Relaxed structures from a DFT study of the reaction SiH(CH3)3* → SiH(CH3)2* + CH3* on Mo(110) precovered with 7.1 CH3 per nm²

They can include metastable forms and reference structures, such as a clean host or a free molecule. Learned potentials proposed many of the starting structures, and made any amorphous part.

A slab (C8H24Mo64), relaxed in rev-vdW-DF2 with the first 32 atoms held:
96
Lattice="10.9074 0 0 -3.6358 10.2836 0 0 0 27.5" pbc="T T F"
Mo 0 0 6
Mo 2.727 0 6
Mo 5.454 0 6
Mo 8.181 0 6
Mo -0.909 2.571 6
Mo 1.818 2.571 6
Mo 4.545 2.571 6
Mo 7.272 2.571 6
Mo -1.818 5.142 6
Mo 0.909 5.142 6
Mo 3.636 5.142 6
Mo 6.363 5.142 6
Mo -2.727 7.713 6
Mo 0 7.713 6
Mo 2.727 7.713 6
Mo 5.454 7.713 6
Mo 0.909 1.285 8.226
Mo 3.636 1.285 8.226
Mo 6.363 1.285 8.226
Mo 9.089 1.285 8.226
Mo 0 3.856 8.226
Mo 2.727 3.856 8.226
Mo 5.454 3.856 8.226
Mo 8.181 3.856 8.226
Mo -0.909 6.427 8.226
Mo 1.818 6.427 8.226
Mo 4.545 6.427 8.226
Mo 7.272 6.427 8.226
Mo -1.818 8.998 8.226
Mo 0.909 8.998 8.226
Mo 3.636 8.998 8.226
Mo 6.363 8.998 8.226
Mo 5.45 0.004 10.446
Mo 1.818 2.581 10.445
Mo 4.537 2.571 10.443
Mo 0.882 5.14 10.448
Mo -2.713 7.727 10.434
Mo 4.536 10.274 10.445
Mo 2.7 0 10.465
Mo 10.88 0.01 10.47
Mo 7.284 2.577 10.518
Mo 9.985 2.554 10.48
Mo 6.371 5.145 10.462
Mo 9.077 5.132 10.454
Mo 3.627 5.152 10.493
Mo 0.017 7.705 10.477
Mo 2.717 7.717 10.454
Mo 5.468 7.724 10.455
Mo 3.628 1.339 12.604
Mo 6.331 1.277 12.6
Mo 0.013 3.937 12.555
Mo 2.733 3.856 12.597
Mo 4.521 6.436 12.585
Mo 7.232 6.407 12.605
Mo -0.895 6.508 12.594
Mo -1.847 9.019 12.625
Mo 0.916 8.951 12.612
Mo 6.391 8.954 12.593
Mo 3.602 9.095 12.591
Mo 0.973 1.262 12.727
Mo 9.084 1.337 12.741
Mo 5.449 3.857 12.703
Mo 8.189 3.853 12.74
Mo 1.939 6.404 12.806
C 5.123 1.933 14.414
C 1.382 4.548 14.36
C 6.866 4.923 14.407
C -0.646 8.171 14.371
C 5.154 9.673 14.36
H 5.772 4.731 14.646
H 6.94 6.042 14.636
C 3.41 6.688 14.639
H 4.168 1.437 14.74
C 8.941 2.591 14.684
H 0.451 4 14.674
H 4.511 6.95 14.656
H -0.674 7.09 14.706
H 0.366 8.55 14.711
H 4.156 9.275 14.7
H 9.117 3.684 14.819
H 5.917 8.954 14.777
H 8.91 0.311 14.949
C 1.292 1.014 14.935
H 5.931 1.29 14.857
H 2.22 4 14.866
H 1.304 5.527 14.881
H 5.138 2.887 14.973
H -1.38 8.678 15.031
H 9.88 2.168 15.077
H 2.954 7.548 15.159
H 2.263 0.649 15.304
H 8.108 2.307 15.35
H 7.398 4.471 15.257
H 3.331 5.8 15.283
H 0.521 0.349 15.361
H 1.151 2.017 15.379
